Computed values

In experiments on Ca3(PO4)2 (hexagonal, R3c), the Young's modulus is 100 GPa (ceramic). According to r²SCAN, γ-tricalcium phosphate has a shear modulus of 49 GPa and an elastic modulus (E) of 129 GPa.
According to r2SCAN+rVV10, Li2PaI6 (space group P-31c) has a shear modulus of 10 GPa and an elastic modulus (E) of 24 GPa.
At the r²SCAN level, tungsten phosphide (space group P-6m2, #187) shows a shear modulus of 156 GPa and an elastic modulus (E) of 388 GPa.
According to r²SCAN, Ni4In2N (space group I4_1/amd, #141) has a shear modulus of 48 GPa and an elastic modulus (E) of 131 GPa.